r²SCAN with half a core hole predicts that an O atom (neighbours Ga at 1.85 Å (which has 4 O), Ga at 1.94 Å (4 O), Ga at 2.00 Å (5 O), Zn at 2.13 Å (4 O); 3.28 Å from the defect) at an O vacancy (charge +2; the missing O was bonded to 2 Ga and 1 Zn; nearest metals Ga at 2.7 Å, Ga at 3.2 Å, Ga at 3.3 Å, Zn at 3.4 Å and Ga at 3.5 Å) in amorphous gallium-zinc oxide (1:1 Ga:Zn) (1 eV broadening, energies calibrated against the measured ZnO peak) (remark: not checked against measurements; a learned potential made the glass; includes a lasting rearrangement of the glass) has a maximum cross-section σ_max of the 1st of 4 O K-edge absorption peaks of 1.65 Mb, a peak absorption cross section at the oxygen K edge (2nd peak out of 4) of 0.93 Mb, a maximum cross-section of the 3rd of 4 peaks in the O K-edge absorption spectrum of 0.85 Mb and a peak absorption cross section σ_peak at the oxygen K edge (4th peak out of 4) of 0.82 Mb.
r²SCAN with a full core hole gives an O atom (neighbours Ga at 1.83 Å (which has 4 O), Zn at 2.04 Å (4 O), Zn at 2.08 Å (4 O), Zn at 2.23 Å (5 O); 3.88 Å from the defect) at an O vacancy (charge +2; the missing O was bonded to 4 Zn; nearest metals Zn at 1.6 Å, Zn at 1.9 Å, Zn at 2.2 Å, Zn at 2.5 Å and Zn at 3.1 Å) in amorphous gallium-zinc oxide (1:5 Ga:Zn) (1 eV broadening, energies calibrated against the measured ZnO peak) (remark: not checked against measurements; a learned potential made the glass; includes a lasting rearrangement of the glass) a maximum cross-section σ_max of the 1st of 2 O K-edge absorption peaks of 1.19 Mb and a peak absorption cross section at the oxygen K edge (2nd peak out of 2) of 0.55 Mb.
r²SCAN with half a core hole gives an O atom (neighbours Zn at 2.05 Å (which has 5 O), Zn at 2.08 Å (4 O), Zn at 2.09 Å (4 O), Zn at 2.11 Å (5 O), Zn at 2.36 Å (6 O)) in amorphous indium-zinc oxide (1:2 In:Zn) (sample 3, generated by quenching, no defect introduced, smeared by 1 eV, energy axis anchored to the peak position measured for ZnO) (remark: not checked against measurements; a learned potential made the glass) a maximum cross-section σ_max of the 1st of 3 O K-edge absorption peaks of 1.49 Mb, a peak absorption cross section at the oxygen K edge (2nd peak out of 3) of 0.82 Mb and a maximum cross-section of the 3rd of 3 peaks in the O K-edge absorption spectrum of 0.45 Mb.
r²SCAN with half a core hole predicts that an O atom (neighbours Ga at 1.81 Å (which has 4 O), Ga at 1.85 Å (4 O), Ga at 1.91 Å (4 O)) in amorphous indium-gallium oxide (1:2 In:Ga) (sample 7, generated by quenching, no defect introduced, smeared by 1 eV, energy axis anchored to the peak position measured for ZnO) (remark: not checked against measurements; a learned potential made the glass) has a maximum cross-section σ_max of the 1st of 2 O K-edge absorption peaks of 0.81 Mb and a peak absorption cross section at the oxygen K edge (2nd peak out of 2) of 1.64 Mb.
r²SCAN with a full core hole predicts that an O atom (neighbours Ga at 1.91 Å (which has 5 O), In at 2.06 Å (6 O), In at 2.18 Å (6 O), In at 2.32 Å (6 O); 2.36 Å from the defect) at an O vacancy (charge +2; the missing O was bonded to 3 In and 1 Zn; nearest metals In at 2.3 Å, In at 2.3 Å, Zn at 2.5 Å, In at 2.5 Å and Ga at 3.4 Å) in amorphous In-Ga-Zn oxide (In:Ga:Zn = 3:2:1) (1 eV broadening, energy scale calibrated to ZnO's measured peak) (remark: not checked against measurements; a learned potential made the glass; includes a lasting rearrangement of the glass) has a maximum cross-section σ_max of the 1st of 4 O K-edge absorption peaks of 1.25 Mb, a peak absorption cross section at the oxygen K edge (2nd peak out of 4) of 0.60 Mb, a maximum cross-section of the 3rd of 4 peaks in the O K-edge absorption spectrum of 0.83 Mb and a peak absorption cross section σ_peak at the oxygen K edge (4th peak out of 4) of 0.34 Mb.
r²SCAN with a full core hole predicts that an O atom (neighbours Zn at 2.02 Å (which has 4 O), In at 2.10 Å (5 O), In at 2.17 Å (5 O), Zn at 2.39 Å (5 O)) in In-Ga-Zn oxide (amorphous, 3:1:2 metal atomic ratio) (sample 5, generated by quenching, no defect introduced, smeared by 1 eV, energy axis anchored to the peak position measured for ZnO) (remark: not checked against measurements; a learned potential made the glass) has a maximum cross-section σ_max of the 1st of 2 O K-edge absorption peaks of 0.74 Mb and a peak absorption cross section at the oxygen K edge (2nd peak out of 2) of 0.83 Mb.
r²SCAN with half a core hole predicts that an O atom (neighbours Ga at 2.01 Å (which has 5 O), In at 2.04 Å (5 O), Ga at 2.08 Å (5 O), Ga at 2.18 Å (5 O)) in In-Ga-Zn oxide (amorphous, 2:3:1 metal atomic ratio) (sample 1, generated by quenching, no defect introduced, smeared by 1 eV, energy axis anchored to the peak position measured for ZnO) (remark: not checked against measurements; a learned potential made the glass) has a maximum cross-section σ_max of the 1st of 4 O K-edge absorption peaks of 1.25 Mb, a peak absorption cross section at the oxygen K edge (2nd peak out of 4) of 0.76 Mb, a maximum cross-section of the 3rd of 4 peaks in the O K-edge absorption spectrum of 0.78 Mb and a peak absorption cross section σ_peak at the oxygen K edge (4th peak out of 4) of 0.70 Mb.
LAK with a full core hole on r²SCAN geometries predicts that an O atom (neighbours Zn at 2.02 Å (which has 5 O), In at 2.14 Å (6 O), In at 2.24 Å (5 O), In at 2.29 Å (5 O)) in amorphous indium-zinc oxide (5:1 In:Zn) (sample 4, generated by quenching, no defect introduced, smeared by 1 eV, energy axis anchored to the peak position measured for ZnO) (remark: not checked against measurements; a learned potential made the glass) has a maximum cross-section σ_max of the 1st of 3 O K-edge absorption peaks of 1.28 Mb, a peak absorption cross section at the oxygen K edge (2nd peak out of 3) of 0.61 Mb and a maximum cross-section of the 3rd of 3 peaks in the O K-edge absorption spectrum of 0.42 Mb.
r²SCAN with half a core hole gives an O atom (neighbours In at 2.08 Å (which has 5 O), In at 2.10 Å (6 O), In at 2.13 Å (5 O); 2.38 Å from the defect) at an O vacancy (charge +2; the missing O was bonded to 3 In and 1 Ga; nearest metals In at 2.1 Å, Ga at 2.2 Å, In at 2.3 Å, In at 2.6 Å and Ga at 3.4 Å) in amorphous indium-gallium oxide (1:1 In:Ga) (1 eV broadening, energies calibrated against the measured ZnO peak) (remark: not checked against measurements; a learned potential made the glass) a maximum cross-section σ_max of the 1st of 3 O K-edge absorption peaks of 1.18 Mb, a peak absorption cross section at the oxygen K edge (2nd peak out of 3) of 0.64 Mb and a maximum cross-section of the 3rd of 3 peaks in the O K-edge absorption spectrum of 0.73 Mb.
LAK with a full core hole on r²SCAN geometries predicts that an O atom (neighbours Ga at 1.81 Å (which has 4 O), Zn at 1.95 Å (4 O), In at 2.05 Å (5 O)) in amorphous In-Ga-Zn oxide (In:Ga:Zn = 1:1:2) (defect-free, quenched sample 6, 1 eV broadening, energy scale calibrated to ZnO's measured peak) (remark: not checked against measurements; a learned potential made the glass) has a maximum cross-section σ_max of the 1st of 3 O K-edge absorption peaks of 0.61 Mb, a peak absorption cross section at the oxygen K edge (2nd peak out of 3) of 0.85 Mb and a maximum cross-section of the 3rd of 3 peaks in the O K-edge absorption spectrum of 0.80 Mb.
r²SCAN with a full core hole gives an O atom (neighbours Ga at 1.87 Å (which has 4 O), Zn at 1.95 Å (4 O), Zn at 2.01 Å (5 O), Zn at 2.43 Å (5 O)) in amorphous InGaZnO4 cooled from the melt at 270 K/ps (sample 6, generated by quenching, no defect introduced, smeared by 1 eV, energy axis anchored to the peak position measured for ZnO) (remark: not checked against measurements; a learned potential made the glass) a X-ray absorption cross section at the single peak of the oxygen K edge of 1.29 Mb.
LAK with a full core hole on r²SCAN geometries predicts that an O atom (neighbours Ga at 1.91 Å (which has 5 O), In at 2.04 Å (5 O), In at 2.07 Å (5 O); 3.92 Å from the defect) at an O vacancy (charge +2; the missing O was bonded to 3 In and 1 Ga; nearest metals Ga at 1.8 Å, In at 2.1 Å, In at 2.1 Å, In at 2.6 Å and Ga at 3.8 Å) in amorphous In-Ga oxide (In:Ga = 2:1) (1 eV broadening, energy scale calibrated to ZnO's measured peak) (remark: not checked against measurements; a learned potential made the glass; includes a lasting rearrangement of the glass) has a maximum cross-section σ_max of the 1st of 4 O K-edge absorption peaks of 0.98 Mb, a peak absorption cross section at the oxygen K edge (2nd peak out of 4) of 0.76 Mb, a maximum cross-section of the 3rd of 4 peaks in the O K-edge absorption spectrum of 0.62 Mb and a peak absorption cross section σ_peak at the oxygen K edge (4th peak out of 4) of 0.45 Mb.